Computed values

r²SCAN run on AgSbTe2 (space group Fd-3m), (110) surface, 6.0 Å film finished: ionization energy = 4.36 eV
HISS run on GaInAs2 (space group P-4m2), (100)-oriented surface, film 6.2 angstroms in thickness finished: ionization energy = 5.46 eV
HLE16 run on NiScLaS3 (space group P2_1/m), (010)-oriented surface, film 5.6 angstroms in thickness finished: ionization energy = 4.83 eV
PBEsol run on SnSrS2 (space group P2_1/m), (100)-oriented surface, film 8.4 angstroms in thickness finished: ionization energy = 4.47 eV
r²SCAN run on SnLaSbO6 (space group P312), (11-20)-oriented surface, film 10.7 angstroms in thickness finished: ionization energy = 7.18 eV
HISS run on BeMgSe2 (space group Cm), (010)-oriented surface, film 5.8 angstroms in thickness finished: ionization energy = 6.85 eV
r²SCAN run on Tl2PdBr2Cl4 (space group I4/mmm), (100)-oriented surface, film 13.9 angstroms in thickness finished: ionization energy = 7.23 eV
vdW-DF3-opt2 run on In2BaTe4 (space group P4/nbm), (101)-oriented surface, film 8.1 angstroms in thickness finished: ionization energy = 5.34 eV